Computed values

hybrid DFT (HSE06) gives the cubic cadmium selenide (110)/indium phosphide (110) heterojunction (remark: this method missed its lab check) a ΔE_c (CdSe relative to InP) of -0.48 eV. r2SCAN+rVV10 with HSE06 band edges gives I-42d CuGaSe2(110) on F-43m ZnS(110) (remark: this method missed its lab check) a ΔE_c (CuGaSe₂ relative to ZnS) of -0.74 eV.